DFT results

compound	system	method	remark	result
adsorption system of SiH2I2 on hydroxylated In2O3(111) (bixbyite), 3.4 bridging OH nm^-2	molecularly adsorbed at 0.56 per nm²	ωB97M-V//r2SCAN+rVV10	not checked against measurements; at best metastable, as a reacted form is lower in r2SCAN+rVV10	adsorption energy (negative if bound) -1.47 eV
WF6 adsorbed on bare ZrN(100)	coverage 0.73 per nm², intact	vdW-DF2	the same calculation in r2SCAN+rVV10 missed its lab check	adsorption energy (negative if bound) -4.53 eV
TaF5/Si-terminated TaSi2(10-12) with an I precoverage of 6.5 nm⁻²	periodic surface cell of 1.53 square nanometres	r2SCAN+rVV10//rev-vdW-DF2	the same calculation in rev-vdW-DF2 missed its lab check on clean surfaces; the surface itself rearranges; an adsorbed state may be short-lived; the search may have missed a lower arrangement of the layer	adsorption energy E_ads (negative = bound) -0.66 eV
NH3 adsorbed on Mo(321) already carrying 3.6 N(CH3)2 adsorbates per square nanometre	periodic surface cell of 1.11 square nanometres	rev-vdW-DF2	this method missed its lab check on clean surfaces	adsorption energy E_ads (negative = bound) -0.69 eV; change in adsorbate binding energy from the clean surface (positive = weakened, negative = strengthened) 0.50 eV
N2O(ads) on Ir(111) (1.9 CH3C5H4/nm² preadsorbed)	periodic surface cell of 1.61 square nanometres	RPBE//rev-vdW-DF2	the same calculation in rev-vdW-DF2 missed its lab check on clean surfaces	adsorption energy E_ads (negative = bound) 0.12 eV
MoF5(ads) on Mo3Si(110) (Si-term., 5.9 CH3/nm² preadsorbed)	periodic surface cell of 1.35 square nanometres	rev-vdW-DF2	this method missed its lab check on clean surfaces; the layer rearranges into a higher form than its reference, and a lower one may exist	adsorption energy E_ads (negative = bound) -1.98 eV
adsorbed ZrCl4 on a hydroxylated α-Al2O3(0001) slab with 5.1 terminal OH and 5.1 bridging OH per square nanometre	molecularly adsorbed at 0.73 per nm²	r2SCAN+rVV10	not checked against measurements; a bond of the surface opens	adsorption energy (negative if bound) -2.06 eV
PH3 adsorbed on the clean GaP(110) surface	molecularly adsorbed at 0.80 per nm²	ωB97M-V//r2SCAN+rVV10	the same calculation in r2SCAN+rVV10 missed its lab check	adsorption energy (negative if bound) -0.83 eV